We ran r2SCAN on HfTa₃O₆ (space group R-3) and found that its formation energy per atom is -2.88 eV/atom.
When ScO(OH) (space group Pmn2₁) is calculated with HSE06, the formation energy per atom is -2.73 eV/atom. In the lab, ScO(OH) (orthorhombic) shows a formation enthalpy of -2.8328 eV/atom (298 K).